Computed values

r2SCAN+rVV10 gives one triplet O2 molecule in vitreous Ta$_{3}$N$_{5}$ (most stable site in a single supercell, center 2.7 Å from the nearest unperturbed host atom, shortest guest–host distance d(O–N) = 2.73 Å, static) (remark: a learned potential made the glass; the search can miss sites where the gas takes an electron or reacts; for the intact gas, which may also react with the glass) a Bader charge of the molecule of -0.15 e, a share of the free molecule's spin that stays on it of 0.92, a bond length in the molecule of 1.234 Å, a largest displacement of an atom of the glass of 0.09 Å and a strain energy of the glass of 0.05 eV.

r2SCAN+rVV10 predicts that one triplet O2 molecule in vitreous ZrO$_{2}$ (at one cell's bottleneck, in a ring of 5 Zr and 5 O atoms, centred 1.09 Å from the nearest atom of the undisturbed glass, closest contact O to O 2.15 Å, at the transition state) (remark: a learned potential made the glass; bonds of the glass change; the search can miss sites where the gas takes an electron or reacts; for the intact gas, which may also react with the glass; the gas is partly an ion, which semilocal DFT favours; some of the gas's spin passes to the glass; one of the path's saddles is unconfirmed, so the barrier may be too low; a lower path may be missing) has a Bader charge of the molecule of -0.35 e, a share of the free molecule's spin that stays on it of 0.79, a bond length in the molecule of 1.283 Å, a largest displacement of an atom of the glass of 1.73 Å, a strain energy of the glass of 3.87 eV and a strain energy that stays once the gas is removed of 1.00 eV.